Calculated properties

VNbO4 [Cmmm], -1.5% uniaxial strain along [100]
functional: PBEsol
density of electronic states g(E) within roughly 0.2 eV on either side of the Fermi level: 0.626 states/eV per atom
spin polarisation in the vicinity of the Fermi level: 84.61 %
largest single-site spin moment (m_max): 1.510 Bohr magnetons
strain energy per atom: 3.929 meV atom⁻¹
uniaxial tensile stress (negative in compression): -6.779 GPa

NiBr₂, 2D slab, -2% uniaxial strain in its plane, at right angles to a shortest lattice vector
functional: PBEsol
largest single-site spin moment (m_max): 1.331 Bohr magnetons
strain energy per atom: 2.495 meV atom⁻¹
uniaxial stress (tension positive): -1.005 N/m

TiNbSi₄ [C2/m, monoclinic]
functional: MACE-MPA-0 (machine-learned potential)
lowest Γ-point phonon frequency excluding acoustic modes (imaginary reported as negative): 112.3 1/cm

BiTeI, sheet
functional: HSE06@PBE
calculated min. direct gap: 2.414 eV

Pd₅Ca [P6/mmm, hexagonal], +1.6% biaxial strain in the (0001) plane
functional: PBEsol
lowest Γ-point phonon frequency excluding acoustic modes (imaginary reported as negative): 54.12 1/cm

MoS₂, 2D slab, +4% biaxial strain in its plane
functional: HSE06
calculated band gap E_g: 1.44 eV

Cu₃Al₂ [R3̄m, rhombohedral]
functional: revTPSS
calculated band gap E_g: 0.00 eV
expt.: Cu3Al2 (δ): band gap = 0 eV (metallic, no gap)

Ni₂Co₅Fe₇ [P2/m, monoclinic], +2% biaxial strain in the (001) plane
functional: WC
net spin moment: 2.05 μ_B/atom

LaCuO3 [Pm-3m], started as Pm-3m
functional: r2SCAN+D4
density of electronic states g(E) within roughly 0.2 eV on either side of the Fermi level: 0.220 states/eV per atom

Mg2La [Cmcm]
functional: r²SCAN
calculated band gap E_g: 0.00 eV
expt.: Mg2La (C15, Fd-3m): band gap = 0 eV (a metal, no gap)

Ag2TaNbO6 [C2/c]
functional: PW91
remark: doubtful: it includes the strain energy of another functional's geometry
enthalpy of formation: -2.02 eV per atom

Mn3Sn [P63/mmc], +0.5% biaxial strain in the (0001) plane
functional: MACE-MPA-0 (machine-learned potential)
strain energy per atom: 0.467 meV atom⁻¹
mean in-plane stress (negative in compression): 0.985 GPa